Simulation summary

1. WMo in Cmmm: PW91 (remark: doubtful: it includes the strain energy of another functional's geometry) E_form 0.00 eV atom⁻¹
2. Sc2GaBi3 in P-6m2, neutral Ga interstitial, 24-atom cell: PBE maximum host-atom displacement 0.413 Å